Task: estimate the r2SCAN+rVV10 result for the band of the umbrella of CH3 bonded to N (4 modes per cell) at the reacting site after the step Hf-O-H* + SiH(NMe2)3 → Hf-O-SiH(NMe2)2* + HNMe2 (earlier: HfCl4 binds at O-H and loses Cl as HCl, then H2O replaces the grafted group's Cl with OH, releasing HCl (three times)) on α-cristobalite SiO2(101) slab bearing 4.9 single silanols (≡Si-OH) per square nanometer of surface (A_cell = 1.6 nm²) (remark: such values missed their lab check in r2SCAN+rVV10; the product may have lower forms).
Answer: intensity-weighted centroid of the harmonic frequencies 1441 1/cm and harmonic frequency with H replaced by D 1074 1/cm

Q: What does PBEsol give for the band of the symmetric C-H stretch of CH3 bonded to Al (one mode per cell) at the reacting site after the step O-H* + AlMe3 → O-AlMe2* + CH4 on hydroxylated monoclinic HfO2(-111) with terminal and bridging OH densities of 2.3 and 2.3 nm⁻² respectively (A_cell = 1.3 nm²) (remark: such values missed their lab check in r2SCAN+rVV10; the product may have lower forms)?
A: The harmonic frequency is 2936 1/cm.

Q: What does rev-vdW-DF2 give for the band of the N-H stretch of hydrogen-bonded NH bonded to two Si (one mode per cell) at the reacting site before the step O-H* + SiMe3(NMe2) → O-SiMe3* + HNMe2 on OH/NH-terminated β-Si3N4(0001) (6.0 OH nm⁻², 6.0 NH nm⁻²) (A_cell = 1.5 nm²) (remark: such values missed their lab check in r2SCAN+rVV10)?
A: The harmonic frequency is 3279 1/cm.

Task: estimate the RPBE at r2SCAN's lattice result for the B(Si)–Mg(Si) complex in 4H-carborundum (4H polytype, charge -1, C1 symmetry, local vibrational mode: the 3rd highest of 3, mostly of atoms other than the defect's B, in a phonon gap) (remark: its lab check passed, but had no case like this; the ground state's spin is unsure).
Answer: harmonic vibrational frequency 650 1/cm

Task: estimate the PBEsol at r2SCAN's lattice result for the Sn(Si)–C(i) complex in diamond cubic elemental silicon (Fd-3m) (charge -1, Cs symmetry, local vibrational mode: the highest of 4 found about its light atoms) (remark: the defect has a further local mode, which wasn't calculated).
Answer: harmonic wavenumber for a supercell of 64 lattice sites with single-k-point sampling 1040 1/cm

Task: estimate the HSE06 at r2SCAN's lattice result for the Fe(Ga)–Mg(Ga) complex in hexagonal gallium mononitride (charge -1, Cs symmetry, local vibrational mode: the 3rd highest of 3, in a phonon gap) (remark: its lab check passed, but had no case like this).
Answer: harmonic vibrational frequency 365 1/cm

Q: What does PBEsol give for the band of the symmetric Zn-O stretch of OH bonded to two Zn (one mode per cell) at the reacting site after the step O-H* + O-AlCl2* → (O)2AlCl* + HCl (earlier: AlCl3 monomer binds at O-H and loses Cl as HCl) on a-InGaZnO4 surface at a coverage of 6.9 OH/nm² (A_cell = 1.2 nm²) (remark: such values missed their lab check in r2SCAN+rVV10; one small patch, and a learned potential made the glass; other bonds also changed, which the equation doesn't show; the product may have lower forms; less sure, as it couples to atoms that were held)?
A: The harmonic frequency is 418 1/cm.

Task: estimate the PBEsol result for the band of the in-plane vibration of H bonded to three Mo (mixed with the up-and-down vibration of H bonded to three Mo; the 2nd highest in wavenumber of 3 such; one mode per cell) at the reacting site before the step SiH2* → SiH* + H* (earlier: SiH4 dissociates at its bond to H, then the fragment gives H to the face) on bare Mo(110) surface (A_cell = 1.1 nm²) (remark: such values missed their lab check in r2SCAN+rVV10).
Answer: harmonic frequency 845 1/cm